DFT results

When Mg3(BO3)F3 (P63/m) is measured, the density is 2.96 g/cm³ (nocerine).
Q: What does r2SCAN meta-GGA give for fluoborite (Mg3(BO3)F3)?
A: The mass density is 3.02 g/cm3, the energy relative to competing phases is -21 meV per atom and the E_coh is 5.59 eV/atom.

Q: What does r2SCAN meta-GGA give for Mn2VO5 in Pnma?
A: The mass density is 4.14 g/cm3, the energy relative to competing phases is 33 meV per atom and the E_coh is 5.43 eV/atom.

Task: estimate the r2SCAN meta-GGA result for Ba3Ge2N2 in P21/m.
Answer: mass density 5.33 g/cm3, energy relative to competing phases -28 meV per atom, E_coh 4.10 eV/atom and DOS at E_F 0.20 per eV per atom

Q: What does r²SCAN+rVV10 give for InSnBi in Pnma?
A: The mass density is 8.42 g/cm3, the energy relative to competing phases is 119 meV per atom, the E_coh is 2.79 eV/atom and the DOS at E_F is 0.49 per eV per atom.

In the lab, TaO2 (P42/mnm) shows a density of 10 g/cm³ (tetragonal, 298 K).
Task: estimate the r2SCAN meta-GGA result for rutile TaO2 in P42/mnm.
Answer: mass density 10.06 g/cm3, energy relative to competing phases 84 meV per atom, E_coh 7.35 eV/atom and DOS at E_F 0.37 per eV per atom

Task: estimate the r2SCAN meta-GGA result for CuSn4S8 in F-43m.
Answer: mass density 4.56 g/cm3, energy relative to competing phases 22 meV per atom, E_coh 3.58 eV/atom and DOS at E_F 0.23 per eV per atom

Experiment gives Ba5In2Sb6 (Pbam) a density of 5.59 g/cm³ (orthorhombic, calculated from lattice parameters).
Q: What does r2SCAN meta-GGA give for Ba5In2Sb6 in Pbam?
A: The mass density is 5.42 g/cm3, the energy relative to competing phases is -14 meV per atom and the E_coh is 3.39 eV/atom.

Q: What does r²SCAN+rVV10 give for K2AgRhI6 in P-3m1?
A: The mass density is 4.62 g/cm3, the energy relative to competing phases is 83 meV per atom and the E_coh is 2.75 eV/atom.

Q: What does r2SCAN meta-GGA give for Ga7AlP8 in F-43m?
A: The mass density is 3.91 g/cm3, the energy relative to competing phases is 1 meV per atom and the E_coh is 3.71 eV/atom.

Q: What does r²SCAN+rVV10 give for Pt3Te8 in R-3?
A: The mass density is 9.66 g/cm3, the energy relative to competing phases is 84 meV per atom, the E_coh is 3.76 eV/atom and the DOS at E_F is 0.51 per eV per atom.

Q: What does r²SCAN+rVV10 give for Tl2DyCl5 in Pnma?
A: The mass density is 5.77 g/cm3 and the energy relative to competing phases is -43 meV per atom.

Q: What does r2SCAN meta-GGA give for Sr6Fe(CN2)2N3 in P2_12_12?
A: The mass density is 4.16 g/cm3, the energy relative to competing phases is -2 meV per atom and the E_coh is 4.87 eV/atom.